Computed values

* MoP(10-11) surface (P-6m2): r²SCAN+rVV10 specific surface energy 2.41 J/m^2
* cubic MgO2, sodium-for-magnesium substitution (NaMg): the study of a defect (r²SCAN, along one configuration coordinate) full width at half-maximum (FWHM) of the defect-related PL band at 300 K 0.92 eV, Huang-Rhys factor of the defect 14.3
* wadeite-type HfRb2Si3O9: r²SCAN+rVV10 ΔEf -3.13 eV atom⁻¹
* Ni4Co25 (I-43m): r²SCAN atomic volume 10.8 A^3/atom
* Na2MgGeO4 (I-4), neutral O vacancy, O-rich: HSE E_form 4.53 eV
* GaIn2TlSe4 (I222): r²SCAN ΔEf -0.62 eV atom⁻¹
* In2Ba3O6(001) surface (I4/mmm): r²SCAN ionization energy 4.40 eV
* Pb24NiSn7Te32 (R3m): r²SCAN+rVV10 bulk elastic modulus 37 GPa
* Cr8O21 (P-1): r²SCAN+U highest magnetic moment on any atom 2.27 μB, magnetization 0.00 T, energy by which FM order is favored over the best competing order -15 meV per magnetic atom
* AlGaAsP(11-26) surface (R3m): r²SCAN specific surface energy 1.07 J/m^2
* Ni16Mg7CaO32 (I-42m): r²SCAN+U calculated band gap 0.25 eV
* DyLaO3 (Pnma): r²SCAN modulus of rigidity (G) 67 GPa, elastic modulus (E) 174 GPa
* Zr6CN2(110) surface (C2/m): r²SCAN specific surface energy 2.03 J/m^2
* BiCsO2 (C2/c): an optimally tuned hybrid (PBE-based) tuned SR EXX fraction 20.0 %, spatial spread of the Wannier orbital on which the hybrid functional is tuned 1.56 Å²
* BiTl3Te2 (I4/mmm): r²SCAN+rVV10 ρ 9.38 g/cm³, energy relative to competing phases 219 meV/atom, cohesive energy Ec 2.54 eV atom⁻¹, total density of states (TDOS) at EF 0.41 per eV per atom
* Ga6Ca5O14 (Cmc21): HSE calculated band gap 4.90 eV